Relaxed structures from a DFT study of these cases:
- C on Si's site with added H near the interface of SiO2 on Si0.75Ge0.25(001) strained to Si
- C on Si's site near the interface of SiO2 on Si0.75Ge0.25(001) strained to Si

They can include metastable forms and reference structures, such as a clean host or a free molecule. Learned potentials proposed many of the starting structures, and made any amorphous part.

A periodic cell (CGe20H7O69Si112, charge +1), relaxed in r2SCAN:
209
Lattice="10.8886 0 0 0 10.8886 0 0.5327 0.1803 30.2467" pbc="T T T"
O 2.812 8.203 0.167
O 8.323 2.717 0.26
Si 4.405 4.114 0.632
Si 1.656 7.104 0.603
Si 3.939 9.323 0.634
Si 1.287 1.285 0.713
Si 7.248 1.567 0.766
Si 9.442 3.786 0.841
Si 7.455 7.385 0.773
Si 9.147 9.11 0.757
Si 2.813 5.416 1.85
Si 2.829 0.046 1.979
Si 8.324 5.532 1.982
Si 0.095 8.205 1.982
Si 5.58 8.209 1.954
Si 5.68 2.773 2.06
Si 8.288 10.855 2.105
Si 0.044 2.61 2.182
Si 4.211 1.413 3.34
Si 1.496 4.076 3.326
Si 4.199 6.781 3.266
Si 6.995 4.159 3.406
Si 9.695 6.816 3.401
Si 1.467 9.562 3.352
Si 6.846 9.56 3.421
Si 9.607 1.287 3.527
Si 2.868 2.77 4.726
Si 2.866 8.179 4.662
Si 8.286 8.202 4.735
Ge 5.503 0.03 4.805
Si 8.306 2.765 4.79
Ge 0.139 5.413 4.78
Ge 5.527 5.455 4.752
Ge 0.117 10.829 4.849
Ge 1.536 6.844 6.147
Ge 1.505 1.404 6.165
Ge 6.924 1.424 6.19
Si 4.184 4.093 6.17
Si 9.652 4.062 6.201
Ge 6.924 6.852 6.166
Si 4.142 9.508 6.155
Si 9.6 9.5 6.212
Si 8.288 5.441 7.534
Si 10.993 8.164 7.54
Si 2.829 10.881 7.545
Si 11.003 2.725 7.587
Si 5.54 2.771 7.562
Si 2.872 5.461 7.567
Si 5.518 8.204 7.557
Si 8.283 10.915 7.576
Si 4.172 1.394 8.876
Si 1.507 4.08 8.905
Si 6.934 4.101 8.92
Si 9.639 6.803 8.888
Si 1.459 9.521 8.904
Si 6.899 9.553 8.906
Si 9.622 1.391 8.978
Si 4.188 6.844 8.969
Si 8.277 8.174 10.221
Si 2.875 2.752 10.279
Si 8.285 2.806 10.347
Ge 10.991 5.413 10.275
Ge 5.587 5.455 10.342
Si 2.795 8.209 10.325
Ge 10.975 10.838 10.337
Ge 5.507 10.93 10.278
Ge 1.514 1.383 11.677
Ge 6.87 1.444 11.709
Si 4.2 4.086 11.714
Ge 1.419 6.808 11.742
Si 9.56 9.44 11.693
Si 4.142 9.582 11.683
Si 9.638 4.16 11.773
Ge 7.019 6.85 11.752
Si 10.995 2.722 13.028
Si 5.542 8.247 12.978
Si 8.192 10.834 12.978
Si 2.872 5.45 13.081
Si 2.812 10.897 13.123
Si 5.554 2.834 13.171
Si 10.741 7.986 13.159
Si 8.492 5.646 13.27
Si 9.591 1.281 14.242
Si 1.345 9.399 14.311
Si 1.465 4.07 14.4
Si 4.264 6.897 14.361
C 9.605 6.881 14.408
Si 6.918 9.471 14.403
Si 4.165 1.429 14.54
Si 7.016 4.231 14.519
Ge 11.054 5.833 15.452
Si 8.467 8.081 15.587
Si 10.896 10.768 15.592
Si 8.317 2.622 15.673
Si 2.85 8.241 15.668
Si 2.992 2.996 15.932
Ge 5.755 5.78 15.865
Ge 5.579 10.893 15.857
O 1.086 0.91 16.283
H 10.204 4.964 16.697
Si 9.428 9.694 17.026
Si 7.259 1.112 17.125
Si 9.941 3.446 17.103
Si 4.169 4.623 17.054
Si 1.818 6.708 17.063
Si 4.003 9.629 17.115
Ge 7.059 7.198 17.409
Si 0.848 1.992 17.459
O 2.331 2.638 17.457
O 2.901 5.585 17.536
O 8.302 10.793 17.542
H 3.084 10.541 17.852
O 4.953 3.966 18.321
O 6.774 1.996 18.411
O 1.071 7.227 18.393
O 9.927 8.913 18.379
H 9.545 3.754 18.488
Si 5.448 8.574 18.574
O 11.174 1.207 18.749
Si 6.272 3.397 19.069
O 7.494 4.476 19.071
O 9.605 6.352 19.154
Si 10.597 7.648 19.153
Si 8.006 6.008 19.349
O 5.997 9.875 19.426
O 4.88 7.506 19.696
Si 10.909 1.233 20.353
O 5.827 3.118 20.575
O 11.014 8.126 20.633
O 9.32 1.183 20.709
O 0.675 2.602 20.868
O 7.766 6.294 20.937
Si 5.649 10.418 20.927
O 0.687 10.761 20.935
O 4.648 0.793 20.966
O 3.252 2.964 21.228
Si 4.607 7.648 21.306
Si 4.711 2.341 21.449
O 1.592 4.965 21.612
O 3.079 7.223 21.615
Si 10.913 9.43 21.593
O 7.027 10.913 21.581
O 4.928 9.19 21.706
Si 8.587 0.257 21.843
Si 1.778 3.348 21.784
O 9.332 9.708 21.83
O 5.557 6.679 22.166
Si 7.044 6.098 22.391
Si 2.362 6.074 22.51
O 6.995 4.54 22.846
O 5.224 2.515 22.972
O 0.768 9.168 22.987
O 8.76 0.956 23.277
O 1.505 2.82 23.28
O 3.496 5.251 23.318
O 1.393 6.728 23.614
O 7.746 6.953 23.571
Si 6.212 3.492 23.818
H 1.94 3.231 24.036
Si 0.684 8.068 24.168
O 10.05 7.712 24.486
Si 8.105 1.205 24.73
O 7.218 2.558 24.662
O 5.339 4.349 24.877
Si 3.925 5.121 24.865
Si 8.6 7.209 24.928
O 7.198 10.801 25.143
O 2.741 4.223 25.527
O 4.061 6.577 25.539
O 1.383 8.64 25.486
O 8.717 5.807 25.745
O 9.333 1.441 25.751
O 7.969 8.368 25.878
O 5.448 8.829 25.943
Si 6.893 9.555 26.146
H 2.837 10.615 26.105
O 0.762 2.707 26.386
Si 4.548 7.662 26.642
Si 2.151 9.445 26.661
Si 2.04 3.584 26.84
Si 10.163 2.244 26.875
O 9.356 3.613 27.223
Si 8.972 5.193 27.225
O 3.25 8.399 27.276
O 3.127 2.635 27.562
O 5.305 4.157 27.65
O 6.933 10.184 27.648
O 1.638 4.797 27.822
O 5.403 6.838 27.755
O 1.085 9.948 27.775
O 10.189 6.038 27.914
O 5.375 1.45 27.97
O 10.362 1.198 28.105
O 7.611 5.376 28.071
Si 4.577 2.827 28.245
Si 6.026 5.454 28.331
Si 6.16 0.237 28.718
Si 0.582 5.546 28.786
Si 11.032 10.774 28.8
O 9.921 9.764 29.428
O 1.376 6.752 29.516
O 5.11 10.201 29.541
H 7.703 7.328 29.586
O 7.224 0.943 29.705
O 4.424 3.124 29.835
O 10.91 4.477 29.854
O 5.76 5.377 29.938
H 2.347 2.43 29.99
O 0.986 0.348 30.097

A periodic cell (CGe20H7O69Si112, charge +1), relaxed in r2SCAN:
209
Lattice="10.8886 0 0 0 10.8886 0 0.5327 0.1803 30.2467" pbc="T T T"
O 2.799 8.205 0.167
O 8.313 2.717 0.259
Si 4.389 4.114 0.632
Si 1.641 7.106 0.598
Si 3.927 9.324 0.632
Si 1.272 1.284 0.711
Si 9.13 9.111 0.75
Si 7.237 1.569 0.763
Si 9.431 3.788 0.836
Si 7.436 7.386 0.766
Si 2.798 5.418 1.849
Si 2.816 0.048 1.977
Si 8.307 5.534 1.975
Si 0.077 8.207 1.975
Si 5.565 8.21 1.954
Si 5.666 2.773 2.058
Si 8.275 10.856 2.103
Si 10.922 2.613 2.18
Si 4.195 1.415 3.336
Si 1.482 4.08 3.324
Si 4.182 6.783 3.264
Si 1.451 9.564 3.346
Si 6.98 4.162 3.4
Si 9.675 6.821 3.393
Si 6.83 9.564 3.417
Si 9.593 1.291 3.523
Si 2.854 2.774 4.726
Si 2.846 8.181 4.661
Si 8.268 8.207 4.733
Ge 5.486 0.034 4.803
Si 8.29 2.77 4.787
Ge 0.118 5.418 4.769
Ge 5.513 5.458 4.75
Ge 0.102 10.832 4.846
Ge 1.511 6.844 6.14
Si 4.122 9.514 6.149
Ge 1.49 1.406 6.162
Ge 6.906 1.429 6.184
Si 4.171 4.096 6.169
Si 9.638 4.072 6.192
Ge 6.904 6.859 6.163
Si 9.582 9.507 6.209
Si 8.275 5.45 7.529
Si 10.974 8.168 7.537
Si 2.813 10.885 7.547
Si 10.987 2.734 7.578
Si 5.527 2.775 7.566
Si 2.847 5.462 7.558
Si 5.493 8.21 7.554
Si 8.264 10.922 7.573
Si 4.157 1.396 8.88
Si 1.496 4.075 8.905
Si 6.925 4.111 8.915
Si 9.619 6.812 8.89
Si 1.438 9.524 8.9
Si 6.876 9.56 8.898
Si 9.601 1.41 8.966
Si 4.149 6.852 8.957
Si 8.249 8.186 10.218
Si 2.861 2.747 10.293
Ge 10.983 5.416 10.267
Ge 5.547 5.46 10.31
Si 2.763 8.211 10.335
Ge 5.49 10.93 10.285
Ge 10.953 10.857 10.313
Si 8.277 2.823 10.354
Ge 1.496 1.364 11.68
Ge 6.854 1.458 11.706
Si 4.197 4.091 11.71
Ge 6.952 6.857 11.714
Si 9.536 9.48 11.665
Si 4.118 9.583 11.69
Si 9.638 4.178 11.777
Ge 1.385 6.806 11.756
Si 10.991 2.71 13.037
Si 5.51 8.254 12.997
Si 8.174 10.859 12.981
Si 2.893 5.466 13.081
Si 10.678 8.022 13.117
Si 5.553 2.843 13.184
Si 8.413 5.674 13.204
Si 2.791 10.877 13.151
Si 9.595 1.277 14.262
C 9.411 7.019 14.26
Si 1.333 9.337 14.32
Si 1.566 4.007 14.351
Si 4.268 6.879 14.399
Si 6.855 9.533 14.406
Si 7.054 4.209 14.521
Si 4.163 1.435 14.551
H 10.085 6.409 14.893
Si 8.38 8.144 15.547
Si 10.911 10.74 15.575
Si 8.373 2.629 15.729
Si 2.788 8.131 15.721
Ge 5.801 5.75 15.861
Ge 5.546 10.914 15.91
Si 3.05 2.984 16.018
Ge 0.533 5.035 16.129
O 1.115 0.867 16.267
Si 9.452 9.66 17.001
Si 10.056 3.456 17.138
Si 4.292 4.596 17.141
Si 3.966 9.575 17.111
Si 7.305 1.09 17.156
Si 1.963 6.569 17.26
Ge 7.073 7.189 17.419
Si 0.875 1.888 17.496
O 2.363 2.551 17.496
O 8.331 10.75 17.538
O 3.195 5.64 17.805
H 3.051 10.464 17.881
O 5.106 3.845 18.321
O 9.999 8.864 18.327
O 6.924 1.927 18.504
H 9.713 3.823 18.52
O 1.173 7.209 18.513
Si 5.439 8.55 18.572
O 0.393 1.059 18.788
Si 6.411 3.339 19.122
O 7.602 4.447 19.103
O 9.658 6.356 19.188
Si 10.656 7.646 19.183
Si 8.064 5.997 19.365
O 5.978 9.872 19.404
O 4.887 7.502 19.717
Si 10.985 1.203 20.379
O 5.932 3.095 20.624
O 9.391 1.177 20.72
O 11.017 8.16 20.664
O 0.753 2.599 20.818
O 7.785 6.291 20.947
Si 5.677 10.417 20.912
O 4.685 0.798 20.983
O 0.751 10.768 21.047
O 3.328 2.998 21.202
Si 4.626 7.656 21.324
Si 4.769 2.345 21.463
O 7.075 10.905 21.526
O 1.637 4.97 21.59
Si 1.841 3.353 21.747
O 3.095 7.248 21.651
O 4.971 9.194 21.716
Si 10.946 9.435 21.661
Si 8.62 0.274 21.846
O 9.371 9.73 21.905
O 5.57 6.672 22.174
Si 7.059 6.098 22.399
Si 2.384 6.072 22.514
O 7.016 4.546 22.874
O 5.243 2.521 23
O 0.797 9.136 23.048
O 1.562 2.807 23.237
O 8.73 1.01 23.267
O 3.518 5.248 23.321
O 1.397 6.684 23.628
O 7.749 6.965 23.579
Si 6.225 3.504 23.846
H 1.977 3.221 24.002
Si 0.696 8.017 24.207
O 10.06 7.667 24.512
Si 8.1 1.217 24.736
O 7.218 2.573 24.711
O 5.349 4.367 24.899
Si 3.93 5.127 24.873
Si 8.596 7.201 24.941
O 7.203 10.803 25.138
O 2.745 4.223 25.526
O 1.385 8.562 25.542
O 4.049 6.583 25.55
O 9.34 1.428 25.749
O 8.681 5.796 25.759
O 7.982 8.374 25.885
O 5.458 8.824 25.936
Si 6.899 9.557 26.143
H 2.808 10.588 26.08
O 0.761 2.707 26.375
Si 4.56 7.664 26.647
Si 2.152 9.421 26.678
Si 2.037 3.584 26.833
Si 10.167 2.237 26.871
O 9.355 3.602 27.224
Si 8.961 5.179 27.231
O 3.278 8.41 27.303
O 3.118 2.632 27.561
O 6.928 10.187 27.645
O 5.296 4.155 27.657
O 1.632 4.793 27.818
O 5.422 6.834 27.751
O 1.094 9.938 27.794
O 10.181 6.032 27.907
O 5.363 1.448 27.973
O 10.373 1.194 28.102
O 7.612 5.35 28.098
Si 4.565 2.825 28.247
Si 6.025 5.447 28.337
Si 6.153 0.235 28.716
Si 0.574 5.544 28.779
Si 11.028 10.767 28.803
O 9.906 9.762 29.421
O 1.367 6.752 29.509
O 5.105 10.198 29.541
H 7.679 7.335 29.579
O 7.216 0.944 29.703
O 4.407 3.123 29.837
O 10.902 4.478 29.852
O 5.744 5.378 29.942
H 2.324 2.419 29.975
O 0.964 0.338 30.113

A periodic cell (CGe20H7O69Si112, charge +1), relaxed in r2SCAN:
209
Lattice="10.8886 0 0 0 10.8886 0 0.5327 0.1803 30.2467" pbc="T T T"
O 2.819 8.187 0.165
O 8.328 2.701 0.258
Si 4.413 4.098 0.622
Si 1.664 7.087 0.603
Si 3.943 9.307 0.632
Si 1.29 1.265 0.706
Si 7.253 1.551 0.762
Si 9.448 3.767 0.842
Si 7.461 7.365 0.769
Si 9.152 9.091 0.754
Si 2.823 5.398 1.845
Si 5.586 8.192 1.948
Si 2.831 0.028 1.976
Si 8.329 5.513 1.98
Si 0.1 8.186 1.979
Si 5.683 2.755 2.055
Si 8.293 10.837 2.099
Si 0.051 2.589 2.179
Si 4.215 1.394 3.335
Si 1.505 4.057 3.318
Si 4.206 6.764 3.261
Si 6.999 4.139 3.401
Si 9.701 6.796 3.398
Si 1.472 9.543 3.35
Si 6.851 9.543 3.414
Si 9.613 1.267 3.523
Si 2.874 2.752 4.72
Ge 5.533 5.438 4.747
Si 2.871 8.159 4.658
Si 8.289 8.184 4.726
Si 8.312 2.746 4.784
Ge 0.147 5.392 4.774
Ge 0.12 10.81 4.846
Ge 5.507 10.901 4.801
Ge 1.542 6.824 6.143
Si 4.148 9.489 6.15
Ge 1.51 1.386 6.158
Ge 6.93 1.406 6.185
Si 9.663 4.04 6.195
Si 4.19 4.076 6.163
Ge 6.931 6.833 6.16
Si 9.6 9.481 6.204
Si 8.303 5.425 7.523
Si 10.991 8.142 7.529
Si 2.832 10.862 7.536
Si 11.009 2.701 7.586
Si 5.548 2.758 7.555
Si 2.878 5.44 7.563
Si 5.524 8.184 7.552
Si 8.288 10.895 7.571
Si 4.176 1.379 8.86
Si 1.512 4.06 8.902
Si 6.951 4.088 8.909
Si 9.647 6.783 8.887
Si 1.451 9.504 8.888
Si 6.908 9.529 8.901
Si 9.628 1.363 8.979
Si 4.196 6.823 8.965
Si 8.287 8.154 10.223
Si 2.882 2.729 10.271
Si 8.302 2.796 10.337
Ge 5.61 5.44 10.335
Ge 11.001 5.396 10.275
Si 2.774 8.179 10.3
Ge 10.977 10.805 10.346
Ge 5.509 10.91 10.258
Si 4.103 9.578 11.637
Ge 1.514 1.364 11.669
Ge 6.861 1.44 11.681
Si 4.221 4.066 11.688
Si 9.587 9.375 11.718
Si 9.655 4.139 11.774
Ge 1.431 6.784 11.75
Ge 7.046 6.831 11.765
Si 5.482 8.216 12.912
Si 8.248 10.861 12.931
Si 11.036 2.724 13.033
Si 2.913 5.428 13.053
Si 2.801 10.872 13.12
Si 5.55 2.813 13.163
Si 10.761 7.916 13.215
Si 8.509 5.601 13.293
Si 9.598 1.306 14.242
Si 6.675 9.722 14.207
Si 1.356 9.371 14.329
Si 1.526 4.086 14.382
Si 4.259 6.889 14.364
Si 4.132 1.433 14.53
Si 7.02 4.181 14.514
C 9.671 6.764 14.45
H 7.507 8.45 14.851
Ge 10.98 5.544 15.625
Si 10.906 10.779 15.569
Si 8.364 2.647 15.705
Si 8.682 7.829 15.749
Si 2.814 8.169 15.697
Ge 5.763 5.75 15.837
Si 2.99 2.989 15.936
Ge 5.526 10.943 15.909
O 1.047 0.944 16.278
Si 10.066 3.718 16.884
Si 9.473 9.689 17.02
Si 7.298 1.113 17.114
Si 4.194 4.596 17.063
Si 1.775 6.59 17.057
Si 4.002 9.558 17.112
Si 0.775 2.079 17.411
O 2.305 2.642 17.446
Ge 7.082 7.084 17.453
O 8.282 10.726 17.488
O 2.944 5.556 17.569
H 3.102 10.458 17.887
H 9.659 4.109 18.242
O 5.039 3.955 18.301
O 6.807 1.942 18.432
O 1.088 7.19 18.399
O 9.963 8.903 18.369
Si 5.49 8.55 18.573
O 11.072 1.301 18.7
Si 6.321 3.353 19.086
O 7.574 4.393 19.141
O 9.616 6.371 19.214
Si 10.632 7.641 19.165
Si 8.043 5.939 19.396
O 6.008 9.868 19.416
O 4.931 7.483 19.697
Si 10.868 1.286 20.309
O 5.822 3.083 20.576
O 11.055 8.158 20.628
O 9.29 1.228 20.713
O 0.657 2.637 20.838
Si 5.648 10.414 20.916
O 0.662 10.807 20.87
O 4.625 0.772 20.955
O 7.767 6.257 20.967
O 3.24 2.96 21.215
Si 4.628 7.635 21.302
Si 4.691 2.321 21.441
O 1.591 4.982 21.588
O 3.094 7.223 21.587
Si 10.917 9.478 21.56
O 7.015 10.931 21.574
O 4.948 9.176 21.698
Si 8.576 0.277 21.833
Si 1.765 3.363 21.76
O 9.329 9.732 21.785
O 5.557 6.663 22.183
Si 7.038 6.07 22.415
Si 2.354 6.093 22.486
O 6.978 4.513 22.863
O 5.197 2.491 22.969
O 0.76 9.235 22.967
O 8.75 0.946 23.281
O 1.478 2.838 23.255
O 3.47 5.263 23.315
O 1.378 6.776 23.565
O 7.742 6.929 23.59
Si 6.182 3.463 23.822
H 1.911 3.243 24.014
Si 0.677 8.115 24.132
O 10.042 7.757 24.457
Si 8.091 1.188 24.733
O 7.185 2.528 24.67
O 5.305 4.325 24.872
Si 3.901 5.114 24.858
Si 8.616 7.209 24.927
O 7.197 10.776 25.144
O 2.713 4.218 25.515
O 4.051 6.563 25.54
O 1.387 8.666 25.454
O 8.774 5.807 25.737
O 9.315 1.436 25.756
O 7.969 8.346 25.893
O 5.446 8.811 25.947
H 2.847 10.623 26.116
Si 6.893 9.534 26.151
O 0.755 2.685 26.388
Si 4.536 7.65 26.642
Si 2.148 9.449 26.648
Si 2.033 3.569 26.833
Si 10.154 2.232 26.878
O 9.358 3.608 27.229
Si 8.984 5.191 27.222
O 3.236 8.391 27.265
O 3.132 2.625 27.545
O 5.313 4.143 27.642
O 6.933 10.166 27.651
O 1.636 4.777 27.822
O 5.382 6.825 27.763
O 1.074 9.942 27.759
O 10.191 6.03 27.934
O 5.375 1.435 27.965
O 7.608 5.386 28.04
O 10.35 1.186 28.109
Si 4.579 2.815 28.234
Si 6.026 5.444 28.321
Si 6.16 0.224 28.715
Si 0.588 5.529 28.792
Si 11.027 10.761 28.794
O 9.922 9.746 29.425
O 1.387 6.734 29.517
O 5.109 10.191 29.541
H 7.711 7.308 29.582
O 7.225 0.931 29.7
O 4.424 3.113 29.824
O 10.923 4.458 29.862
O 5.777 5.355 29.931
H 2.353 2.408 29.984
O 0.987 0.33 30.09

A periodic cell (CGe20H7O69Si112, charge +1), relaxed in r2SCAN:
209
Lattice="10.8886 0 0 0 10.8886 0 0.5327 0.1803 30.2467" pbc="T T T"
O 2.828 8.204 0.158
O 8.337 2.72 0.256
Si 4.417 4.117 0.624
Si 1.669 7.108 0.589
Si 3.95 9.326 0.628
Si 1.292 1.287 0.703
Si 9.158 9.108 0.748
Si 7.262 1.57 0.755
Si 9.453 3.789 0.841
Si 7.468 7.382 0.765
Si 2.827 5.421 1.838
Si 5.595 8.211 1.943
Si 2.839 0.05 1.968
Si 5.696 2.776 2.049
Si 8.335 5.534 1.981
Si 0.112 8.21 1.967
Si 8.306 10.857 2.091
Si 0.061 2.615 2.178
Si 4.229 1.415 3.324
Si 1.517 4.081 3.314
Si 4.216 6.782 3.253
Si 1.484 9.564 3.341
Si 7.008 4.157 3.4
Si 9.72 6.82 3.384
Si 6.867 9.561 3.406
Si 9.624 1.287 3.516
Si 2.887 8.183 4.647
Si 2.894 2.777 4.71
Ge 5.543 5.457 4.743
Si 8.317 8.207 4.713
Ge 5.528 0.037 4.788
Si 8.325 2.764 4.78
Ge 0.163 5.42 4.765
Ge 0.137 10.833 4.838
Ge 1.531 1.412 6.142
Ge 1.563 6.846 6.133
Ge 6.964 6.849 6.135
Si 4.171 9.511 6.13
Ge 6.945 1.425 6.184
Si 4.205 4.092 6.165
Si 9.674 4.07 6.178
Si 9.623 9.505 6.199
Si 8.31 5.435 7.521
Si 5.571 8.213 7.51
Si 11.017 8.165 7.522
Si 2.866 10.895 7.514
Si 0.146 2.742 7.558
Si 5.567 2.776 7.561
Si 2.895 5.465 7.559
Si 8.311 10.916 7.569
Si 4.195 1.397 8.869
Si 9.64 1.429 8.944
Si 1.522 4.087 8.9
Si 6.967 4.096 8.925
Si 4.275 6.835 8.914
Si 9.661 6.803 8.868
Si 1.501 9.528 8.86
Si 6.924 9.548 8.894
Si 8.285 8.145 10.208
Si 2.919 8.244 10.221
Si 2.9 2.764 10.268
Ge 10.979 5.405 10.27
Ge 5.631 5.455 10.349
Ge 5.544 10.937 10.265
Ge 11.049 10.9 10.27
Si 8.319 2.812 10.365
Ge 1.585 6.77 11.587
Si 9.537 9.54 11.578
Ge 1.542 1.411 11.683
Ge 6.893 1.435 11.72
Si 4.222 4.087 11.71
Si 4.189 9.588 11.678
Si 9.652 4.166 11.82
Ge 7.053 6.837 11.794
Si 0.341 8.421 12.649
Si 5.557 8.238 12.993
Si 8.203 10.824 13.014
Si 11.028 2.733 13.051
Si 2.898 5.438 13.091
Si 2.891 10.95 13.106
Si 5.551 2.814 13.173
Si 8.432 5.563 13.365
H 10.083 7.289 14.111
Si 9.588 1.306 14.246
Si 1.448 9.485 14.337
Si 1.455 4.121 14.42
Si 4.267 6.889 14.368
Si 6.93 9.431 14.442
Si 4.194 1.433 14.564
Si 6.97 4.153 14.561
C 9.41 6.625 14.713
Si 10.85 10.757 15.577
Si 8.337 2.617 15.727
Si 8.362 7.977 15.728
Si 2.796 8.145 15.691
Ge 10.845 5.493 15.751
Si 2.966 2.98 15.928
Ge 5.719 5.74 15.881
Ge 5.573 10.859 15.879
O 1.018 0.883 16.308
Si 10.023 3.63 16.981
Si 9.403 9.639 17.035
Si 7.262 1.092 17.139
Si 4.134 4.59 17.076
Si 1.696 6.586 17.066
Si 3.948 9.588 17.096
Si 0.768 2.019 17.441
O 2.286 2.609 17.432
Ge 6.953 7.156 17.494
O 8.295 10.759 17.542
O 2.877 5.554 17.555
H 3.027 10.529 17.79
O 4.956 3.948 18.329
O 6.762 1.964 18.427
H 9.604 3.969 18.351
O 1.061 7.205 18.423
O 9.953 8.925 18.4
Si 5.356 8.557 18.608
O 11.125 1.241 18.75
Si 6.266 3.368 19.087
O 7.495 4.439 19.116
O 9.562 6.377 19.181
Si 10.59 7.642 19.176
Si 7.98 5.981 19.38
O 5.923 9.859 19.447
O 4.781 7.506 19.736
Si 10.873 1.24 20.349
O 5.8 3.086 20.588
O 9.284 1.178 20.713
O 11 8.121 20.659
O 0.635 2.599 20.893
O 0.658 10.767 20.928
O 4.609 0.775 21.009
O 7.728 6.287 20.962
Si 5.611 10.403 20.954
O 3.221 2.96 21.239
Si 4.555 7.645 21.349
Si 4.676 2.33 21.467
O 1.557 4.961 21.629
Si 10.9 9.437 21.601
O 7.003 10.893 21.584
O 3.027 7.24 21.674
Si 8.561 0.252 21.847
Si 1.746 3.342 21.797
O 4.908 9.178 21.754
O 9.32 9.71 21.855
O 5.51 6.657 22.184
Si 7.002 6.087 22.408
Si 2.312 6.069 22.537
O 6.971 4.527 22.857
O 5.187 2.514 22.992
O 0.769 9.176 22.992
O 8.727 0.966 23.277
O 1.482 2.818 23.298
O 3.455 5.246 23.334
O 1.336 6.711 23.644
O 7.695 6.946 23.592
Si 6.184 3.485 23.83
H 1.928 3.23 24.046
Si 0.651 8.075 24.169
O 10.003 7.754 24.463
Si 8.083 1.206 24.733
O 7.185 2.551 24.682
O 5.321 4.358 24.886
Si 3.905 5.122 24.873
Si 8.576 7.212 24.926
O 7.189 10.793 25.146
O 2.732 4.215 25.54
O 4.039 6.579 25.546
O 1.342 8.63 25.501
O 8.737 5.81 25.738
O 9.314 1.446 25.754
O 7.942 8.351 25.899
O 5.428 8.837 25.95
Si 6.879 9.551 26.149
H 2.821 10.606 26.072
O 0.754 2.698 26.397
Si 4.529 7.667 26.643
Si 2.134 9.447 26.65
Si 2.032 3.576 26.848
Si 10.149 2.245 26.876
O 9.352 3.619 27.229
Si 8.972 5.199 27.219
O 3.231 8.405 27.276
O 3.121 2.63 27.574
O 5.296 4.163 27.649
O 6.931 10.183 27.65
O 1.635 4.793 27.825
O 5.385 6.845 27.759
O 1.087 9.972 27.773
O 10.185 6.042 27.922
O 5.38 1.457 27.965
O 10.342 1.202 28.111
O 7.604 5.39 28.053
Si 4.575 2.83 28.243
Si 6.02 5.462 28.321
Si 6.165 0.244 28.712
Si 0.583 5.552 28.783
Si 11.025 10.782 28.796
O 9.923 9.759 29.419
O 1.384 6.759 29.507
O 5.114 10.214 29.541
H 7.721 7.32 29.578
O 7.234 0.949 29.697
O 4.432 3.123 29.836
O 10.923 4.487 29.863
O 5.77 5.38 29.932
H 2.351 2.424 29.974
O 0.971 0.355 30.102
